1. RhPt$_{2}$Cu$_{5}$ (I4/mmm): MACE-MPA-0 (machine-learned potential) V/N 13.3 Å³ per atom
2. RuPt$_{2}$Ni$_{2}$Al$_{5}$ (P4mm): LDA (remark: doubtful: it includes the strain energy of another functional's geometry) ΔH$_{f}$ -0.82 eV/atom